Calculated properties

[r2SCAN with HSE06 band edges + a polaron self-interaction correction] rhombohedral LaAlO3 in R-3c, Be on La's site (remark: such peaks were too low in GaN; this method missed its lab check on levels): emission peak if radiative (electron capture at charge 0) = 3.36 eV
[DD-RSH-CAM] rock salt lead selenide in Fm-3m, Sr on the Pb site: distance from the Sr atom to its nearest neighbour, Se (charge 0) = 3.07 Å, displacement of the Sr atom from the lattice site (charge 0) = 0.00 Å
[HSE06 hybrid DFT] V_O defect in the interface region of a-ZrO₂ on a-SiO₂, distance to interface 2 = 2.0 Å, in a-ZrO₂, Zr coordination number 3 (remark: one site in one model): net spin moment (charge state +2) = 0.00 μB, shortest distance across the vacancy, Zr-Zr (charge state +2) = 3.75 Å
[harmonic transition-state theory on r2SCAN+rVV10//rev-vdW-DF2] the reaction SiHCl3* → SiCl3* + H* on Si-terminated Mo3Si(110) precovered with 5.9 I per nm², 1.35 nm² cell (remark: the same calculation in rev-vdW-DF2 missed its lab check on clean surfaces' barriers; the barrier may be too high, as the path starts above the reactants' lowest state; the layer rearranges into a higher form than its reference, and a lower one may exist; may be too fast, as any rise to the separated fragments isn't counted): log10 of the forward rate constant in s⁻¹ (200 °C) = -6.9, log10 of the forward rate constant in s⁻¹ (300 °C) = -3.6, log10 of the forward rate constant in s⁻¹ (400 °C) = -1.4, log10 of the reaction probability per collision from the gas (300 °C, if the layer doesn't block it) = -17.1
[r2SCAN meta-GGA] In diffusion along the symmetrical [1-10] tilt boundary (Σ = 3, (111) boundary plane) in face-centred cubic Cu (remark: this method missed its lab check): activation energy including any defect formation (along [1-10]) = 1.67 eV, activation energy including any defect formation (along [11-2]) = 1.67 eV, activation energy in the easiest direction minus the bulk's = -0.03 eV, activation energy in the easiest direction minus the bulk's, plus the segregation energy = -0.02 eV
[rev-vdW-DF2] SiHCl adsorbed on the TiSi₂ (131) facet terminated by silicon and titanium (C54 structure, a axis shortest, c axis longest): net Bader charge on the adsorbate = -0.61 e, work function change on adsorption (one adsorbate per 1.11 nm²) = 0.22 eV, highest harmonic wavenumber of the adsorbate = 1603 cm-1
[r2SCAN+rVV10//rev-vdW-DF2] breakdown of CH₃OH* into CH₃* and OH* on an Mo(110) surface carrying a preadsorbed O layer of 10.7 atoms per nm², 1.12 nm² surface supercell (remark: the same calculation in rev-vdW-DF2 missed its lab check on clean surfaces' barriers; the layer has a lower arrangement that the search missed): activation barrier from the adsorbed reactant = 1.36 eV, reverse activation barrier from the separately adsorbed products = 2.90 eV, energy of the transition state relative to the gas-phase reactant = 0.17 eV, energy of the transition state less that on the clean surface, both relative to the gas = -0.02 eV
[r2SCAN meta-GGA] amorphous multicomponent oxide with In, Ga and Zn cations in a mole ratio of 2:1:3, O atom (bonded to 2 In and 2 Zn; 2.67 Å from the defect) at an O vacancy holding two H (charge +2; as one H on metal and a hydroxyl; the missing O was bonded to 3 In and 1 Zn; nearest metals In at 2.0 Å, Zn at 2.3 Å, In at 2.4 Å, In at 2.8 Å and Zn at 2.8 Å) (remark: such values missed their lab check; a learned potential made the glass): quadrupole coupling C_Q of ¹⁷O = -2.30 MHz, field-gradient asymmetry η = 0.66
[r2SCAN with a full core hole] amorphous InGaZnO4 of low density (5.24 g/cm³), mean spectrum of 8 random O atoms, defect-free, quenched sample 8, 1 eV broadening, energy scale calibrated to ZnO's measured peak (remark: not checked against measurements; a learned potential made the glass): peak cross-section of the O K-edge absorption (1st of 2 peaks) = 0.93 Mb, peak cross-section of the O K-edge absorption (2nd of 2 peaks) = 0.82 Mb
[HISS] α-alumina, vacancy-C pair (v_O–C_Al), N↑ − N↓ equivalent to 1 μB at q = +2 and 0 μB at q = +1 (remark: one charge is never the lowest (negative U); a lower electronic state was found; one vibration describes it poorly; such values missed their lab check): Huang Rhys factor (charge +2, from the geometry of charge +1) = 25, effective phonon energy (charge +2, along the +2/+1 configuration coordinate) = 110 meV, Huang Rhys factor (charge +1, from the geometry of charge +2) = 56, effective phonon energy (charge +1, along the +2/+1 configuration coordinate) = 59 meV, emission width at 0 K (electron capture at charge +2) = 0.59 eV
[HSE06 hybrid DFT] wurtzite GaN in P63mc, Sn on Ga's site next to interstitial F, charge +1, spin 1/2, about C1 symmetry, nucleus: N with 3 Ga at 1.89 to 1.95 Å and 1 F at 2.16 Å, with the most spin: net p spin on the atom (in its PAW sphere) = 0.543 electrons
[RPBE//r2SCAN+rVV10] rearranged form of bare monoclinic HfO2(001), after adsorbing 8.5 HBr per nm², reaction HBr(g) → HBr(surface, split or whole), 1.05 nm² cell (remark: not checked against measurements; a rebuilt layer, which a real surface needn't reach): mean reaction energy (from zero up to this coverage) = -0.76 eV, mean reaction energy (from 5.7 per nm² up to this coverage) = -0.47 eV